Computed values

formula	space group	system	theory	result
MnAu2	I4/mmm	-	optB86b-vdW	calculated band gap 0.00 eV
LaYTaNbO8	P2	+1.5% biaxial strain in the (001) plane	CHGNet 0.3.0+D3(BJ) (machine-learned potential)	volume 13.3 Å³/atom